Calculated properties

We ran HISS on cubic Be3ZnSe4 in P-43m (remark: doubtful: it includes the strain energy of another functional's geometry) and found that its energy of mixing from ZnSe and BeSe in the F-43m structure is 28.70 meV/atom. We ran PET-OMAD-S (machine-learned potential) on BeZnSe2 in P-4m2 and found that its energy of mixing from ZnSe and BeSe in the F-43m structure is 22.19 meV/atom.